formula; case; functional; remark; mean electronic dielectric constant
polar orthorhombic (Pca21) ZrO2 with La on 6.25% of the cation sites, Sc on 6.25% of the cation sites and compensating vacancies on 3.12% of the O sites; stress-free, one quasi-random Zr28La2Sc2O62 cell; r2SCAN meta-GGA; "not checked against measurements; a more distorted form of the stress-free polar phase is lower"; 4.92
Pca2₁ ZrO2 with Sr on 6.25% and Ta on 12.5% of the cation sites; fully relaxed, single Zr26Ta4Sr2O64 SQS; DFT-LDA; not checked against measurements; 5.51